DFT results

Within LDA, an Al(111) slab (9.2 Å thick film) is found to have a N(E) within ~0.2 eV of EF of 0.457 states/eV per atom.

Within PW91, a hcp Cd(0001) slab (15.9 Å thick film) is found to have a N(E) within ~0.2 eV of EF of 0.234 states/eV per atom.

Within PBE, the (10-10) surface of LiMg2 (space group P-3m1) (8.2 Å film) is found to have a N(E) within ~0.2 eV of EF of 0.406 states/eV per atom.

Within PBEsol, a (100) film of NbAsP (about 8 Å thick (on the ordered crystal's own axes)) is found to have a N(E) within ~0.2 eV of EF of 0.417 states/eV per atom.

CoNiAl2 (space group I4/mmm) was studied in PBE, where its N(E) within ~0.2 eV of EF equals 0.610 states/eV per atom, its DOS spin polarization near EF equals -15.33 %, its isotropic shear modulus μ (Hill approximation) equals 70.22 GPa, its E_VRH equals 184.1 GPa, its c11 equals 294.2 GPa and its c12 equals 43.12 GPa.

Within LDA (VWN), Cr (space group Im-3m, No. 229) is found to have a N(E) within ~0.2 eV of EF of 0.711 states/eV per atom and an average band velocity magnitude at EF of 5.373 10⁵ m/s.

Within PBE+D3, a Ge3Si2C(100) slab (space group Imm2, No. 44) (7.2 Å thick film) is found to have a N(E) within ~0.2 eV of EF of 0.215 states/eV per atom.

Within PBEsol, LiBi (space group P4/mmm) is found to have a N(E) within ~0.2 eV of EF of 0.320 states/eV per atom and an average band velocity magnitude at EF of 13.60 10⁵ m/s.

Within PBEsol, a B20 MnSi(001) slab (6.7 Å thick film) is found to have a N(E) within ~0.2 eV of EF of 0.603 states/eV per atom, a DOS spin polarization near EF of -38.20 % and a maximum local spin moment of 2.699 Bohr magnetons.

A nanosheet of TaAsCl (space group R3m, No. 160) (thickness 1 layer) was studied in PBE+D3(BJ), where its N(E) within ~0.2 eV of EF equals 0.478 states/eV per atom.

Within LDA, a ThCr2Si2-type ScCo2Si2(100) slab (7.5 Å thick film) is found to have a N(E) within ~0.2 eV of EF of 0.683 states/eV per atom.

Within rev-vdW-DF2, an alpha-MoB2(11-20) slab (space group P6/mmm, No. 191) (13.6 Å thick film) is found to have a N(E) within ~0.2 eV of EF of 0.533 states/eV per atom.

Within PBEsol, an intermetallic Nb2W3Mo2(100) slab (space group C2/m, No. 12) (9.9 Å thick film) is found to have a N(E) within ~0.2 eV of EF of 0.753 states/eV per atom.

Within LDA, an intermetallic CoAl7(110) slab (space group P2/m, No. 10) (7.2 Å thick film) (remark: doubtful) is found to have a N(E) within ~0.2 eV of EF of 0.571 states/eV per atom.

Within PBEsol, a Ti2CN(010) slab (space group Cmmm, No. 65) (17.0 Å thick film) is found to have a N(E) within ~0.2 eV of EF of 0.283 states/eV per atom.

Within r²SCAN+SOC, the (010) surface of WMo (space group Cmmm) (8.9 Å film) is found to have a N(E) within ~0.2 eV of EF of 0.739 states/eV per atom.

The (110) surface of B2 NiAl (space group Pm-3m) (16.2 Å film) was studied in AM05, where its N(E) within ~0.2 eV of EF equals 0.484 states/eV per atom.

NbS2 (niobium sulfide) (space group P63mc, No. 186) was studied in r2SCAN, where its N(E) within ~0.2 eV of EF equals 0.539 states/eV per atom.

Within PBE, a Ta2Mo2CN(100) slab (space group I-4m2, No. 119) (8.7 Å thick film) is found to have a N(E) within ~0.2 eV of EF of 0.720 states/eV per atom.

Within PBEsol, an intermetallic PtCu2Al2(001) slab (space group C2/m, No. 12) (8.9 Å thick film) is found to have a N(E) within ~0.2 eV of EF of 0.323 states/eV per atom.

The (100) surface of WRuO4 (tungsten ruthenium oxide) (space group Cmmm, No. 65) (6.8 Å thick film) was studied in PBE, where its N(E) within ~0.2 eV of EF equals 0.759 states/eV per atom.

Within PBE, TiPdSi2 (titanium palladium silicide) (space group Pmn21, No. 31) is found to have a N(E) within ~0.2 eV of EF of 0.416 states/eV per atom.

Within PBE, a Ru(110) slab (space group Fm-3m, No. 225) (9.4 Å thick film) is found to have a N(E) within ~0.2 eV of EF of 1.409 states/eV per atom.

Within PBEsol, a Mo(001) slab (4.7 Å thick film) is found to have a N(E) within ~0.2 eV of EF of 2.182 states/eV per atom.